Calculated properties

| Formula | System | Method | Remark | Result |
|---|---|---|---|---|
| amorphous Ga-Zn oxide (Ga:Zn = 1:5) | Zn atom (bonded to 5 O at 1.92 to 2.50 Å), defect-free, quenched sample 7 | r2SCAN | such values missed their lab check; a learned potential made the glass | quadrupole coupling C_Q of ⁶⁷Zn 21.7 MHz; field-gradient asymmetry η 0.68 |
| gaseous SiMe2(OH) | name: hydroxodimethylsilicon | G0W0@ωB97X-D3(BJ)//ωB97X-D3(BJ) | not checked against measurements | binding energy of occupied level 7 (counted from the highest, with levels of like energy grouped) 14.0 eV; binding energy of occupied level 8 (counted from the highest, with levels of like energy grouped) 14.1 eV; binding energy of occupied level 9 (counted from the highest, with levels of like energy grouped) 14.6 eV; binding energy of occupied level 10 (counted from the highest, with levels of like energy grouped) 14.7 eV; binding energy of occupied level 11 (counted from the highest, with levels of like energy grouped) 15.2 eV; binding energy of occupied level 12 (counted from the highest, with levels of like energy grouped) 18.2 eV |